DFT results

## cubic TaPtIn [F-43m]
HLE17 results
hole mass (harmonic mean over directions): 0.122 m_e

## trigonal Ta$_{3}$MoN$_{2}$ [P3m1]
HSEsol+SOC results
density of states within about 0.2 eV of the Fermi level: 0.404 states/eV per atom

## Ba2SeH2 [I4/mmm]
B1WC results
calculated band gap: 3.06 eV

## Fe4SbAs [Imma]
r2SCAN+rVV10 results
net magnetic moment: 1.81 μB/atom

## trigonal CrZrAs$_{2}$ [P-3m1]
PBEsol+DMFT results
largest lasting moment of a d shell in the paramagnet: 3.227 μB
largest instantaneous moment of a d shell: 3.487 μB

## orthorhombic HgCd$_{4}$Se$_{4}$Te [Imm2]
DFT-LDA results
shear modulus (Hill average): 15.57 GPa
Young's modulus (Hill average): 42.60 GPa
Poisson's ratio (Hill average): 0.368
longitudinal speed of sound in a polycrystal: 3.436 km/s
transverse speed of sound in a polycrystal: 1.572 km/s
elastic Debye temperature: 172.0 K

## tetragonal Mg$_{2}$CdZn$_{2}$S$_{5}$ [I-4m2]
PET-OMAD-S (machine-learned potential) results
remark: without LO-TO splitting
highest zone-center phonon frequency: 390 cm-1

## rhombohedral Cd$_{5}$Mn$_{3}$Se$_{4}$Te$_{4}$ [R3m]
HSEsol results
remark: not the ground state
net magnetic moment: 0.94 μB/atom